Calculations on a 2D sheet of BiSbSe3 with HSE06@PBE yield an electron affinity χ of 4.88 eV.
With SCAN, we obtain for a 2D sheet of MoSSe (remark: doubtful) an electron affinity χ of 4.06 eV.
Calculations on a sheet of ZrSe2 (+1.2% uniaxial strain along a shortest lattice vector) with DFT (PBEsol) yield an electron affinity χ of 5.19 eV.
Calculations on a 2D sheet of BiSbTe3 with DFT (PBEsol) yield an electron affinity χ of 4.37 eV.
With HSE06@PBE, we obtain for a 2D sheet of MoTe2 (+3% uniaxial strain in its plane, at right angles to a shortest lattice vector) an electron affinity χ of 3.40 eV.
With DFT (PBE), we obtain for a 2D sheet of BiBrS an electron affinity χ of 4.95 eV.
Calculations on a sheet of In2Ga4Se3S3 (+6% uniaxial strain along a shortest lattice vector, other dimensions held) with DFT (PBE) (remark: doubtful) yield an electron affinity χ of 4.45 eV.
With DFT (PBE), we obtain for a 2D sheet of O3PbSe (+3% biaxial strain in its plane) an electron affinity χ of 2.05 eV.
With r²SCAN+D3(BJ), we obtain for a 2D sheet of GeHgTe2 (+2.4% biaxial strain in its plane) (remark: doubtful) an electron affinity χ of 5.10 eV.
Calculations on a sheet of TiSnF8 with r2SCAN meta-GGA yield an electron affinity χ of 6.98 eV.
With DFT-LDA, we obtain for a 2D sheet of SeTeW (remark: doubtful) an electron affinity χ of 4.10 eV.
With r2SCAN meta-GGA, we obtain for a sheet of CoF2 an electron affinity χ of 4.78 eV.
With DFT (PBEsol), we obtain for a 2D sheet of MoSe2 (-1.5% biaxial strain in its plane) an electron affinity χ of 3.78 eV.
Calculations on a sheet of GeBiSbTe4 with revPBE (remark: doubtful) yield an electron affinity χ of 4.88 eV.
Calculations on a 2D sheet of GaS with r2SCAN meta-GGA yield an electron affinity χ of 3.47 eV.
Calculations on a sheet of Hf2TiS6 with rev-vdW-DF2 yield an electron affinity χ of 5.72 eV.
With DFT (PBEsol), we obtain for a 2D sheet of Se2W an electron affinity χ of 3.55 eV.
With HSE06+D3(BJ), we obtain for a 2D sheet of GaInSe2 (remark: doubtful) an electron affinity χ of 4.10 eV.
With PBE+D3(BJ), we obtain for a sheet of In2SeS (remark: doubtful) an electron affinity χ of 4.41 eV.
With r2SCAN meta-GGA, we obtain for a sheet of GeBi2Te4 (+2% uniaxial strain along a shortest lattice vector, other dimensions held) (remark: doubtful) an electron affinity χ of 4.35 eV.
With DFT (PBE), we obtain for a 2D sheet of MoSe6Te2W3 (remark: doubtful) an electron affinity χ of 3.39 eV.
Calculations on a 2D sheet of Hf2S6Zr with DFT (PBEsol) yield an electron affinity χ of 5.28 eV.
Calculations on a 2D sheet of SSeW (+1.2% biaxial strain in its plane) with WC (remark: doubtful) yield an electron affinity χ of 4.22 eV.
Calculations on a 2D sheet of BiInSb2Te6 (+2.4% biaxial strain in its plane) with DFT (PBEsol) (remark: doubtful) yield an electron affinity χ of 4.68 eV.
With DFT (PBE), we obtain for a 2D sheet of Ge4STe3 an electron affinity χ of 3.43 eV.
With DFT (PBE), we obtain for a 2D sheet of GeSe (-1.5% biaxial strain in its plane) an electron affinity χ of 3.60 eV.
With DFT (PBEsol), we obtain for a 2D sheet of S2Zr an electron affinity χ of 5.96 eV.
With DFT (PBE), we obtain for a 2D sheet of BiClTe (-0.8% uniaxial strain along a shortest lattice vector) (remark: doubtful) an electron affinity χ of 3.91 eV.
With r2SCAN meta-GGA, we obtain for a 2D sheet of GeSb2Te4 (remark: doubtful) an electron affinity χ of 4.17 eV.
With HSE03, we obtain for a 2D sheet of GeSSe (remark: doubtful: the step to a band edge, which was taken from another method's bands, may not hold here) an electron affinity χ of 5.71 eV.
Calculations on a 2D sheet of BiInSe2Te with DFT-LDA (remark: doubtful) yield an electron affinity χ of 5.33 eV.
With DFT (PBE), we obtain for a sheet of ZnBi2Te4 (+1.2% biaxial strain in its plane) an electron affinity χ of 4.49 eV.